Computed values

one-shot HSE06 on r2SCAN+rVV10 orbitals and geometries run on slab model of the orthorhombic Pca21 ZrO2 (011) surface (free-standing, 8 cation layers), polar axis c, with 2 H2O taken up on each face per 38 Å² cell (remark: not checked against measurements) finished: E(parent bulk) − E(monoclinic P21/c bulk) = 62.4 meV per cation
LDA on r2SCAN+rVV10 geometries run on slab model of the orthorhombic Pca21 Hf0.5Zr0.5O2 (111) surface (free-standing, 5 cation layers), polar axis c, Hf and Zr in alternate planes, with 4 × (O added as a peroxide) on each face per 45 Å² cell (remark: not checked against measurements) finished: E(parent bulk) − E(monoclinic P21/c bulk) = 43.3 meV per cation, E_vac at the face with positive polarisation charge referenced to E_vac at the face with negative polarisation charge = -1.04 eV
r2SCAN+rVV10 run on a free-standing (101) film of 5 cation layers cut from tetragonal (P42/nmc) HfO2, indexed on a 3.6 × 3.6 × 5.2 Å cell, with 4 × (O replaced by NH) on each face per 45 Å² cell (remark: not checked against measurements) finished: E(parent bulk) − E(monoclinic P21/c bulk) = 127.8 meV per cation